First-principles data

Task: estimate the HISS result for Ge on Si's site next to interstitial Si in diamond cubic Si (space group Fd-3m) (net spin 0 μB at charge +2 and 1 μB at charge +1) (remark: one charge is never the lowest (negative U)).
Answer: mass-weighted displacement ΔQ between charge states +2 and +1 3.23 amu^½ Å and maximum displacement of any atom between the q = +2 and q = +1 geometries 0.54 Å

Q: What does TASK give for oxygen vacancy (V_O) close to the interface between amorphous HfO2 and amorphous Al2O3 (at a depth of 0.1 Å in amorphous Al2O3 from interface 1) (remark: one site in one model; one charge is only metastable; the glass itself may hold the carrier; the defect moves or rebonds away from this site; a nearby site is lower; a lower state of another sort isn't counted; a lower structure may be missing; the same calculation in HSE06 missed its lab check)?
A: The Et − Ev (+2/+1), a-HfO2 is 5.95 eV.

Q: What does binary-encounter-Bethe (BEB) theory on G0W0 levels//ωB97X-D3(BJ) give for gaseous GaMe2(hfac) (name: (hexafluoroacetylacetonato)dimethylgallium) (remark: not checked against measurements)?
A: The electron impact energy at maximum σ_ion is 97 eV.

Q: What does HSE06-D3(BJ)//r2SCAN+rVV10 with a ωB97M-V cluster correction give for the etch step (*N)SiF3 + Cl2(g) → *NCl + SiClF3(g) (Cl2 breaking the last Si-N back bond; once the site has reacted with 2 HF; the site also has a dative bond) on β-Si3N4(0001) with a mixed termination of 6.0 NH2 nm⁻² and 6.0 NH nm⁻² (1.50 nm² slab model) (remark: not checked against measurements; the reference surface relaxed to a lower form)?
A: The E_ads = E(surface + reactant) − E(surface) − E(reactant) is -0.37 eV.

Task: estimate the r2SCAN result for an isolated 1.09 nm thick (110) slab of cubic TaN (space group Fm-3m, #225) (thickness of 7 atomic planes) (remark: not checked against measurements; magnetic here, unlike the bulk, perhaps spuriously).
Answer: excess energy with respect to bulk at 0 K 0.209 eV/atom and excess energy per unit nominal surface area at 0 K 1.71 J m-2

Q: What does HISS give for an N vacancy with added 2 H near the interface of Si3N4 on the polar faces of GaN (1.4 Å into the amorphous Si3N4 from interface 2, the N face, (000-1), of GaN against Si3N4) (remark: one site in one model; not checked against measurements)?
A: The reaction energy ΔE of passivation by atom exchange with H2 molecules, for a Fermi level in the middle of the GaN band gap (ΔE < 0 if exothermic) is -1.75 eV.

Q: What does r2SCAN ΔSCF on r2SCAN+rVV10 geometries give for a surface W atom (bonded to 10 W, and to 2 C and Ru of the adsorbate; 0.1 Å above the adsorbate-free surface's top heavy atom) beside intact adsorbed Ru(EtCp)2 on pristine tungsten (110) substrate (coverage = 0.88/nm2) (remark: its lab check passed, but had no case like this; partly dissociated, with a bond stretched by over 18%)?
A: The XPS chemical shift of W 4f7/2 from the substrate component is 0.16 eV, the W 4f7/2 BE shift from the substrate line (initial-state part only) is 0.22 eV and the ΔBE_final(W 4f7/2) vs. substrate peak is -0.06 eV.

Q: What does r2SCAN+rVV10 give for the reaction Ge-O + CH3OH → Ge-OCH3 + H-O of one molecule with one Ge-O bond in GeO2 glass (precursor state, intact molecule beside a representative 1.74 Å bond in a 126° Ge–O–Ge bridge, target Ge bound to 4 O, departing O to 2 Ge) (remark: a learned potential made the glass; other bonds change too)?
A: The Bader charge on the attacked Ge atom is 2.50 e, the AIM charge on the departing oxygen atom is -1.25 e, the QTAIM charge of the molecule's O atom is -1.18 e and the net atomic charge of the transferred H from Bader analysis is 0.64 e.

Task: estimate the r2SCAN-D4//ωB97X-D3(BJ) result for gaseous MnI2 (name: manganese diiodide) (remark: not checked against measurements; this method's vertical and adiabatic electronic energies are in an impossible order, so at least one is poor).
Answer: AIE 9.31 eV

Task: estimate the rev-vdW-DF2 result for the bond-breaking step that turns adsorbed CoH(PF3)2 into adsorbed Co(PF3)2 plus hydrogen adatom on Co/Si-terminated CoSi2(110).
Answer: transition-state Co–H bond length for the bond being broken 2.39 Å, abs(ν_imag) at the TS, rigid slab 479 cm^-1, total net Bader charge of the adsorbed species in the TS geometry -0.54 e and E_ZPE(TS) − E_ZPE(IS) -0.05 eV

Task: estimate the DD-PBE0 on HSE06 geometries result for interstitial Ir in alpha-Al2O3 (space group R-3c) (charge +2, spin 1/2, about Ci symmetry, nucleus: Ir with 6 O at 2.03 to 2.22 Å and 2 Al at 2.29 Å, part of the defect and with the most spin).
Answer: integrated spin magnetization in the atom's Voronoi volume 0.676 electrons

Task: estimate the LAK on r2SCAN geometries result for a Ga atom (bonded to 4 O; to 5 O without the defect; 2.28 Å from the defect) at an O vacancy (charge 0; the missing O was bonded to 2 Ga and 1 Zn; nearest metals Zn at 1.6 Å, Ga at 1.7 Å, Ga at 2.3 Å, Ga at 2.8 Å and Zn at 3.7 Å) in amorphous In-Ga-Zn oxide (In:Ga:Zn = 1:2:1) (remark: such values missed their lab check; a learned potential made the glass).
Answer: ⁷¹Ga quadrupolar coupling constant C_Q 22.0 MHz

Q: What does HSE06-D3(BJ)//r2SCAN+rVV10 give for the reaction Ni(hfac)* + F* + Hhfac(g) → Ni(hfac)2* + HF(g) at a top Ni atom (originally bonded to 5 F) on NiF2 (110) (A = 1.20 nm² per surface cell) (remark: not checked against measurements; crowded by its periodic images)?
A: The ΔE_uptake of the ligand is 0.74 eV.

Q: What does r2SCAN give for F impurity at the (11-23) symmetric tilt boundary with [1-100] tilt axis in hexagonal close-packed Ru (solute concentration at the boundary of 1 atom/0.83 nm²) (remark: only its sign was checked against measurements; the host has moments that may be an artifact)?
A: The change in Griffith work of interfacial separation per solute atom (Rice-Wang, negative if embrittling), solute at the energetically preferred site on either fracture surface is -3.54 eV and the ΔW_sep per unit area with the solute on its preferred fracture surface, at the most stable site is -0.69 J m-2.

Q: What does rev-vdW-DF2 give for the band of the O-H stretch of OH bonded to Si (2 modes per cell) at the reacting site after the step O-SiMe3* + WF6 → O-WF5* + SiMe3F (earlier: SiMe3(NMe2) binds at O-H and loses NMe2 as HNMe2) on α-cristobalite SiO2(101) with 4.9 single silanols per nm² (1.6 nm² cell) (remark: not checked against measurements; the product may have lower forms)?
A: The per-cell infrared absorption intensity for light polarized normal to the surface is 56 km/mol.

Q: What does LAK on r2SCAN geometries give for an O atom (bonded to 1 In and 3 Zn at 1.98 to 2.20 Å) (the lower in coupling of 2 such) in non-crystalline In-Zn oxide of metal composition In:Zn = 1:3 (quenched structure 7, no defects) (remark: such values missed their lab check; a learned potential made the glass)?
A: The nuclear quadrupole coupling constant C_Q of ¹⁷O is -1.61 MHz.

Task: estimate the r2SCAN on HSE06 geometries result for a fluorine-for-oxygen substitution paired with a titanium-for-hafnium substitution (F_O–Ti_Hf) in HfZrO4 (space group Pc, #7) (polar orthorhombic phase, Hf and Zr in alternate (001) planes, charge -1, spin 1, on the O site with 2 Hf and 1 Zr at a mean 2.11 Å, about C1 symmetry, nucleus: O with 2 Zr at 2.11 to 2.18 Å, 1 Ti at 2.16 Å and 1 Hf at 2.17 Å, 2.16 Å from the atom with the most spin) (remark: in a test radical the isotropic part was over 25% off the all-electron value).
Answer: ¹⁷O A_iso 0.70 MHz and uniaxial hyperfine constant b of the oxygen-17 nucleus (A∥ = a + 2b) 0.60 MHz

Task: estimate the RPBE on r2SCAN geometries result for dissolved Rh in Hf (space group P63/mmc) (remark: the same calculation in r2SCAN missed its lab check).
Answer: equilibrium interstitial diffusion activation energy Q, measured from its lowest-energy site 1.80 eV

Q: What does r2SCAN-D4//ωB97X-D3(BJ) give for the gas-phase dissociative ionization e⁻ + TiPh(OMe)3 → TiPh(OMe)2⁺ (rearranged) + OCH3 + 2 e⁻ (remark: not checked against measurements)?
A: The 0 K thermochemical threshold energy is 10.39 eV.

Task: estimate the r2SCAN+rVV10 result for the reaction Si-O + CH3OH → Si-OCH3 + H-O of one molecule with one Si-O bond in amorphous La2Si2O7 (at one 1.63 Å bond picked for a low transition state and for a low product, with the attacked Si bonded to 4 O, and the leaving O to 1 Si and 2 La at angles of 100° and 130° to the bond) (remark: a learned potential made the glass; other bonds change too; includes a lasting rearrangement of the glass).
Answer: ZPE correction to the energy of the unreacted molecule next to the bond (relative to the free gas and bare glass) 0.10 eV and zero-point energy correction to the reaction energy (relative to the free gas and the empty glass) 0.07 eV

Q: What does RPBE give for Br at the Σ3 (111)[1-10] symmetric tilt grain boundary of bcc Mo (solute concentration at the boundary of 1 atom/0.69 nm²) (remark: only its sign in r2SCAN was checked against measurements)?
A: The Rice-Wang strengthening energy per solute atom (positive = strengthening, negative = embrittling), solute left at its as-cleaved site is -4.53 eV.

Task: estimate the r2SCAN result for B interstitial in a-Ta75Si25 (initially placed in the largest voids and relaxed, averaged over sites) (remark: not checked against measurements; a learned potential made the glass).
Answer: solution energy referenced to bulk B -0.70 eV

Task: estimate the r2SCAN result for a scandium-for-silicon substitution (Sc_Si) in orthorhombic TiSi2 (space group Cmcm, #63) (lowest of the nonequivalent sites, elemental-reference or zero-vacancy-energy bounds for the rich limits, equilibrium with other compounds disregarded) (remark: not checked against measurements).
Answer: solution energy of Sc under Ti-rich conditions, relative to bulk Sc -0.08 eV and solution energy of Sc under Si-rich conditions, relative to bulk Sc 0.63 eV

Q: What does HSE06 (partly with r2SCAN force constants) + T-matrix and Boltzmann transport give for an interstitial aluminum atom (Al_i) in 4H-SiC (space group P63mc, #186) (polytype 4H, defect charge +1, defect conc. 1E20/cm3, excl. free-carrier scattering) (remark: the same calculation in r2SCAN missed its lab check on dopants that give free carriers; the defect's scattering is probably a little low; from a small supercell, whose images affect the defect strongly)?
A: The average phonon-defect relaxation rate 1/τ at 2 THz, force-constant change only is 0.22 ns⁻¹, the average phonon-defect relaxation rate 1/τ at 3 THz, force-constant change only is 1.2 ns⁻¹, the average phonon-defect relaxation rate 1/τ at 4 THz, force-constant change only is 4.7 ns⁻¹, the average phonon-defect relaxation rate 1/τ at 6 THz, force-constant change only is 62 ns⁻¹, the average phonon-defect relaxation rate 1/τ at 8 THz, force-constant change only is 120 ns⁻¹ and the average phonon-defect relaxation rate 1/τ at 12 THz, force-constant change only is 190 ns⁻¹.